crystal; space group; case; method; result
Ba5Ta4O15; P-3m1; -; HSEsol; calculated minimum direct band gap 4.464 eV
ordered Sc₀.₈In₀.₂N; #87; -; r2SCAN+rVV10; calculated minimum direct band gap 1.825 eV
LiNbO2; P63/mmc; -1% biaxial strain in the (10-10) plane; r2SCAN; calculated bandgap 1.75 eV
SrMgZn₂Ge₂; #12; -; r2SCAN; calculated bandgap 0.00 eV